1. Σ13 [-111](431) symmetrical tilt grain boundary in fcc gold: LAK + Landauer transport (remark: the same calculation in r2SCAN missed its lab check) area-specific resistance 0.152 fΩ m², 1 − T̄ (T̄ = mean electron transmission probability) 11.9 %, ballistic Landauer conductance per unit area 0.7853 ×10¹⁵ S/m²
2. 59° (-3 1 7)/(0 0 -1) asymmetric grain boundary in MnP-type NiSi: r2SCAN + Landauer transport (remark: this method missed its lab check on pure metals' clean boundaries; a lower structure may exist) area-specific resistance 2.87 fΩ m², mean electron reflectance with the (-3 1 7) grain as the incident side 62.8 %, mean electron reflectance with the (0 0 -1) grain as the incident side 58.3 %, ballistic Landauer conductance per unit area 0.2109 ×10¹⁵ S/m²
3. Σ33 (225)[1-10] symmetric tilt grain boundary in fcc Cu: LAK + Landauer transport (remark: the same calculation in r2SCAN missed its lab check; may include another fault beside the boundary; a lower structure may exist; may depend on the cell's size; the boundary changed form in its last relaxation) area-specific resistance 0.105 fΩ m², 1 − T̄ (T̄ = mean electron transmission probability) 10.6 %, ballistic Landauer conductance per unit area 1.010 ×10¹⁵ S/m²
4. Al-rich antiphase boundary on (1 0 0) with displacement vector 1/2[1 -1 0] in L12 Al3Lu: LAK + Landauer transport (remark: the same calculation in r2SCAN missed its lab check on pure metals' clean boundaries) area-specific resistance 1.51 fΩ m², 1 − T̄ (T̄ = mean electron transmission probability) 46.3 %, ballistic Landauer conductance per unit area 0.3075 ×10¹⁵ S/m²
5. fcc Ir(111) / 4 atomic planes of Mo2N (fcc metal with ordered N in half of its octahedral holes)(001) / fcc Ir(111) junction, stack listed bottom to top, 17:6:17 surface unit cells, maximum strain 2.1%, twist between close-packed rows of successive crystals 4° then 4°, leads aligned: LAK + Landauer transport (remark: the same calculation in r2SCAN missed its lab check on sharp joins of pure metals; an idealized interface; a layer is distorted or partly rebuilt; a lower structure may exist) area-specific resistance 3.04 fΩ m², 1 − T̄ (T̄ = mean electron transmission probability) 85.0 %, ballistic Landauer conductance per unit area 0.2791 ×10¹⁵ S/m²
6. Ir/Ti/Ir via interface, fcc Ir(111) on both sides, with 2 atomic planes of hcp Ti(0001), stack listed bottom to top, 16:13:16 surface unit cells, maximum strain 1.8%, twist between close-packed rows of successive crystals 14° then 14°, leads aligned: LDA + Landauer transport (remark: the same calculation in r2SCAN missed its lab check on sharp joins of pure metals; an idealized interface; a layer is distorted or partly rebuilt; its magnetic state is unsure; a lower structure may exist) area-specific resistance 1.61 fΩ m², 1 − T̄ (T̄ = mean electron transmission probability) 75.6 %, ballistic Landauer conductance per unit area 0.4706 ×10¹⁵ S/m²
7. the bcc Mo(110) / AlAu2-terminated P21/m AuAl(101) junction, listed from the bottom up, matched at 13:3 surface cells, strained by up to 1.7%, each crystal's close-packed rows turned from the last one's by 6°: r2SCAN + Landauer transport (remark: this method missed its lab check on sharp joins of pure metals; an idealized interface; may not be converged; a lower structure may exist) area-specific resistance 2.33 fΩ m², average probability that an electron coming from the lower Mo is reflected 75.6 %, mean backscattering probability for electrons from the upper AuAl 54.6 %, ballistic Landauer conductance per unit area 0.2797 ×10¹⁵ S/m²
8. asymmetric 48.6° grain boundary (2 -5 0)/(-14 -1 8) (Σ87) in fcc Ir: PBEsol+SOC + Landauer transport (remark: the same calculation in r2SCAN missed its lab check) area-specific resistance 0.648 fΩ m², 1 − T̄ (T̄ = mean electron transmission probability) 55.8 %, ballistic Landauer conductance per unit area 0.8614 ×10¹⁵ S/m²